Computed values

Q: What does r2SCAN give for IrPd3Pt12 intermetallic (P4/mmm)?
A: The unscreened Drude ħω_p is 5.21 eV, the smallest principal value of unscreened ħω_p is 4.43 eV, the plasmonic figure of merit −ε′/ε″ at 633 nm is 1.2, the solar absorptance at zero transmittance is 19 %, the luminous transmittance T_lum for a 10 nm thin film is 17 % and the spectral width of the hyperbolic regime is 0.00 eV.